Calculated properties

| Compound | Space group | Theory | ΔH_mix relative to Bi4AsTe4Br (C2/m) and Bi4AsSe4Br (C2/m) [meV per atom] |
|---|---|---|---|
| Bi4AsTe2Se2Br | Cm | PBEsol+D3(BJ) | 3.398 |